NbS₈Zr₃ in R3̄m, nanosheet, 2 layers thick
functional: r²SCAN
work function φ: 5.5 eV

MgPt₂Ta, (110) surface slab, thickness ≈ 12 Å, Cd substituted for the outermost Mg
functional: PBEsol
work function φ: 4.7 eV

Co₃Pt₅ in P4/mmm, (110) surface, t_film = 3.8 Å
functional: PBEsol
work function φ: 5.5 eV

AgCo₂Cu in R3̄m, (112̄0) surface, t_film = 3.9 Å
functional: r²SCAN
work function φ: 4.3 eV

ScTa2Ru in Immm, (100) surface, 9.5 Å film
functional: PBEsol
work function φ: 3.6 eV

Rh₂W in I4₁/amd, (001) surface, t_film = 22.9 Å
functional: LDA
work function φ: 5.3 eV

HfTi2Se in Cmcm, (010) surface, 14.6 Å film
functional: PBEsol
work function φ: 3.8 eV

Ge₄MoW in P4/mmm, (110) surface, t_film = 4.7 Å
functional: r²SCAN+SOC
work function φ: 4.6 eV

IrNb, (001) surface slab, thickness ≈ 10 Å, Ta substituted for the outermost Nb
functional: vdW-DF
work function φ: 4.0 eV

NbO-type tungsten mononitride, (110) surface, t_film = 9.6 Å
functional: r²SCAN
work function φ: 3.6 eV
measured: WN (phase not stated): work function = 5 eV (capacitor top electrode material)

AsAuTe, (010) surface slab, thickness ≈ 8 Å, indices referred to the ordered cell
functional: rVV10
work function φ: 4.6 eV

VMn2Ga in Fm-3m, (110) surface, 4.1 Å film
functional: PBEsol
remark: doubtful
work function φ: 4.6 eV

Mg₅Zn in R32, (101̄0) surface, t_film = 9.2 Å
functional: PBEsol
work function φ: 3.7 eV

In₆Ti₅ in Immm, (001) surface, t_film = 13.2 Å
functional: r²SCAN
work function φ: 4.0 eV

CGe₄Sn₃ in P3m1, (112̄0) surface, t_film = 8.1 Å
functional: HSE06
work function φ: 4.6 eV

HfRuPtSi2 in I-4m2, (100) surface, 7.9 Å film
functional: r²SCAN
work function φ: 4.7 eV

Ba₂P in Fd3̄m, (110) surface, t_film = 11.6 Å
functional: HSE06
work function φ: 2.2 eV

VNi2Te3 in P21/m, sheet, 1 layer
functional: r²SCAN
work function φ: 4.7 eV

Ag₄Al₃, (100) surface slab, parent-cubic {211} orientation, with a thickness of about 11 Å
functional: PBEsol
work function φ: 4.6 eV

Ba₂CaSr in P4mm, (110) surface, t_film = 10.1 Å
functional: PBEsol
work function φ: 2.5 eV

ScCu4P2 in R-3m, (11-20) surface, 7.8 Å film
functional: r²SCAN+rVV10
work function φ: 4.3 eV

Ge₂In₃Mg₃Ni in P6̄2m, (101̄0) surface, t_film = 12.5 Å
functional: r²SCAN
work function φ: 3.9 eV

Ca5RhPd4 in P4/mmm, (101) surface, 10.3 Å film
functional: r²SCAN
work function φ: 2.8 eV

Co₂CuPt₃ in P4/mmm, (101) surface, t_film = 7.8 Å
functional: r²SCAN
work function φ: 4.7 eV